DFT results

Q: What does HSE06-D3(BJ)//r²SCAN+rVV10 give for bis(N,N'-diisopropylacetamidinato)cobalt adsorbed on model SiOCH: methylated a-SiO2, 2.8 Si-CH3 nm⁻², 1.4 OH nm⁻² (1.45 nm² cell) (remark: not checked against measurements; one patch of a glass that a learned potential made; the slab may have a lower form)?
A: The ΔE_ads for the molecularly adsorbed state (negative = stable) is -1.20 eV.

Q: What does rev-vdW-DF2//r²SCAN+rVV10 give for the reaction AlHMe2 → AlMe2* + H* (AlHMe2 = hydridodimethylaluminium) at a full inhibitor layer of aniline (bound by aniline → C6H6N* + ½ H2; 5.4 per nm²), less one molecule per cell, on pristine Cu(111) (1.48 nm² cell) (remark: not checked against measurements)?
A: The reaction energy to the adsorbed products, relative to the separated reactants is -0.91 eV.

Task: estimate the ωB97M-V//r²SCAN+rVV10 result for the reaction Ru(dmbd)(CO)2* + H2 → Ru(dmbd)(CO)2(H2) (which leaves the surface) on hydroxylated monoclinic ZrO2(-111), with 4.5 bridging OH per nm², carrying the product of Ru(dmbd)(CO)3 → Ru(dmbd)(CO)2* + CO (1.33 nm² cell) (remark: not checked against measurements).
Answer: transition-state energy relative to the adsorbed state 0.78 eV, apparent barrier (transition state vs. separated reactants) 0.56 eV, reaction energy to the adsorbed products, relative to the separated reactants 0.03 eV, net reaction energy with reactants and products at infinite separation 0.72 eV and ΔE_des (gaseous product) 0.69 eV

Task: estimate the HSE06-D3(BJ)//r²SCAN+rVV10 result for H2O adsorbed on a full inhibitor layer of octylphosphonic acid (bound by OctPO3H2 + OH* → PC8H17O3* + H* + H2O; 5.0 per nm²) on a-HfO2 with an OH site density of 6.7 sites/nm² (1.19 nm² cell) (remark: r2SCAN+rVV10 missed its lab check on layers' densities and losses; one patch of a glass that a learned potential made).
Answer: ΔE_ads for the molecularly adsorbed state (negative = stable) -0.17 eV

Task: estimate the r²SCAN+rVV10 result for the reaction [C6H5FN]* + MoCl5 → Cl* + [C6H5FN]MoCl4 at a full inhibitor layer of FC6H4NH2 (bound by FC6H4NH2 + OH* → C6H5NF* + H2O; 3.6 per nm²) on amorphous Al2O3 with 7.2 OH per nm² (1.11 nm² cell) (remark: not checked against measurements; from a constrained structure, not a true saddle; one patch of a glass that a learned potential made; the constraint may raise the top; the slab has a lower form).
Answer: apparent barrier (transition state vs. separated reactants) 0.44 eV

Q: What does rev-vdW-DF2//r²SCAN+rVV10 give for tetrakis(dimethylamido)hafnium adsorbed on a full inhibitor layer of butyltrihydroxysilane (bound by Si(nBu)(OH)3 → SiC4H11O3* + ½ H2; 5.4 per nm²), less one molecule per cell, on pristine W(110) (1.48 nm² cell) (remark: not checked against measurements; the reference layer relaxed to a lower form)?
A: The ΔE_ads for the molecularly adsorbed state (negative = stable) is -0.54 eV.

Task: estimate the transition-state theory on optB88-vdW//r²SCAN+rVV10 result for the reaction [C6H6N]* + Cu(dmap)2 → dmap* + [C6H6N]Cu(dmap) (Cu(dmap)2 = bis(1-dimethylamino-2-propoxo)copper) at a full inhibitor layer of aniline (bound by aniline → C6H6N* + ½ H2; 4.5 per nm²) on bare TiN(100) (1.78 nm² cell, gas at 10 Pa) (remark: not checked against measurements; from a constrained structure, not a true saddle; its electronic state is in doubt; the final products' energy is unknown; with estimated vibrations).
Answer: log10 of the site-normalised net rate (s⁻¹) at 150 °C, parallel reactions not considered -56.0, log10 of the site-normalised net rate (s⁻¹) at 250 °C, parallel reactions not considered -45.9 and log10 of the site-normalised net rate (s⁻¹) at 350 °C, parallel reactions not considered -39.0

Task: estimate the r²SCAN+rVV10 result for the reaction Ru(acac)(CO)2* + H2 → RuH(CO)2* + Hacac on amorphous WO3 with 4.1 OH per nm² (a model of tungsten's native oxide), carrying the product of O-H* + Ru(acac)2(CO)2 → O-Ru(acac)(CO)2* + Hacac (1.46 nm² cell) (remark: one patch of a glass that a learned potential made; the precursor's own reaction is doubtful).
Answer: length of the new Ru-H bond in the product 1.55 angstrom